Calculated properties

compound  space group  case  functional  remark  result
GaAl4P2Sb3  Cm, No. 8  -  r²SCAN  -  hole eff. mass (directional harmonic avg.) 0.235 mₑ
TaVO5  Pnma, No. 62  niobium dopant on a tantalum site, 1 in 4  HSE  -  calculated largest energy gap near the Fermi level 3.417 eV; calculated gap between the highest occupied and lowest unoccupied levels 3.417 eV
(100) MgPb6S7 surface  C2/m, No. 12  12.9 Å film  optB86b-vdW  doubtful: it includes the strain energy of another functional's geometry  specific surface energy 0.45 J/m²
(100) ThCuPO surface  P4/nmm, No. 129  11.6 Å film  r²SCAN  -  ⟨d_NN⟩ 2.299 Å; slab thickness between the outermost nuclei 9.972 Å; minimum nearest-neighbour distance 2.252 Å
(100) UPd2Ge2 surface  I4/mmm, No. 139  8.2 Å film  GGA-PBEsol  not the ground state  ⟨d_NN⟩ 2.560 Å; slab thickness between the outermost nuclei 6.551 Å; minimum nearest-neighbour distance 2.433 Å
CaRu2BSn2  P4/mmm  -  r²SCAN  -  density of states within about 0.4 eV of the Fermi energy 0.324 states/eV per atom
Cr2Ta2C3  P-1, No. 2  -  HSE  -  density of states within about 0.4 eV of the Fermi energy 0.283 states/eV per atom
(100) ZrCu2Si2 surface  I4/mmm, No. 139  11.2 Å film  HSE  -  density of states within about 0.2 eV of the Fermi energy 0.356 states/eV per atom
NpSe3  P2_1/m, No. 11  sheet, 2 layers  HSEsol  -  magnetic moment per atom 0.75 μB/atom
Rh  R-3m  -  PBEsol+DMFT  -  maximum dynamically screened moment of a d shell in the paramagnetic state 0.155 μ_B; maximum instantaneous local moment of a d shell 1.331 μ_B; quasiparticle mass enhancement 1/Z 1.242
(001) Ti2AlO5 surface  Cmcm, No. 63  19.3 Å film  r²SCAN+D3(BJ)  -  WF 3.17 eV
(0001) Ti2Pd2Sn surface  R-3m, No. 166  4.7 Å film  vdW-DF  -  density of states within about 0.2 eV of the Fermi energy 1.355 states/eV per atom; spin polarization near E_F 11.36 %; highest spin moment of any atom 0.372 μ_B
Sc6Te2Se  C2/m, No. 12  -  r²SCAN  -  cell parameter a 11.53 Å; b-axis length 3.856 Å; c 9.246 Å
Cd3HgMg2O6  P1  -  MS0  -  calculated E_gap 0.79 eV
Y3TiGa12  P4/mmm  neutral Ga interstitial, 32-atom cell  HSEsol  -  density of states within about 0.4 eV of the Fermi energy 0.336 states/eV per atom
ZrIrCuAl  F-43m, No. 216  neutral missing zirconium atom, 32-atom cell, from the pure elements  MACE-MPA-0 (machine-learned potential)  -  E_f 0.72 eV
PuAs  Fm-3m, No. 225  -  r²SCAN+SOC  -  calculated E_gap 0.00 eV
hexagonal Sb2Te  P-3m1  Be substituting for Sb (site 1 of 3), 1 in 24  r²SCAN-L  doubtful: it includes the strain energy of another functional's geometry  substitution energy 0.96 eV
KHfO3  C2/m  -  GGA-PBEsol  -  polycrystalline shear modulus in the Voigt-Reuss-Hill approximation 46.97 GPa; aggregate Young's modulus Y (VRH) 123.3 GPa; ν_VRH 0.313; polycrystalline longitudinal elastic wave velocity v_l 5.240 km s⁻¹; isotropic aggregate V_S 2.735 km s⁻¹; elastic Debye temperature θ_D 377.6 K
(100) Y3ZnN surface  Cmcm, No. 63  5.3 Å film  HSE  doubtful: it includes the strain energy of another functional's geometry  specific surface energy 1.23 J/m²
Au3InSb2  I4/mmm  (110) surface, 11.2 Å film  GGA-PBEsol  -  WF 4.60 eV
(010) Sc3As2Se surface  Immm, No. 71  10.8 Å film  optB88-vdW  -  calculated E_gap 0.00 eV
Ba5Ta4O15  P-3m1  Zr substituting for Ta (3-fold site), 1 in 4  r²SCAN  -  net spin magnetisation per cell 1 μ_B; highest spin moment of any atom 0.305 μ_B
FeCo2Ni  P3m1, No. 156  -  HSE12  -  density of states within about 0.4 eV of the Fermi energy 0.295 states/eV per atom; spin polarization near E_F -28.95 %; highest spin moment of any atom 3.393 μ_B